First-principles data

According to WC, PbCa3S (Pm-3m, #221) (at 1 gigapascals) has a calculated band gap Eg of 0.0 eV.
At the GW (G₀W₀@PBE) level, 2H-SiC (P63mc) (-1% uniaxial strain along [0001]) shows a calculated direct gap Eg,dir of 4.838 eV. Experimentally, unstrained SiC (3C, F-43m) has a smallest direct gap of 6.0 eV (298 K).
At the PET-OMat-S (machine-learned potential) level, WTi3Si3Ge (Pm) (-1.2% biaxial strain in the (001) plane) shows an atomic volume of 15 A^3/atom.
At the PBE+D3(BJ) level, tin ditelluride (SnTe2) (P-3m1, #164) (using the PtTe2 cell parameters) (remark: without LO-TO splitting) shows an ω_max(Γ) of 197 cm-1.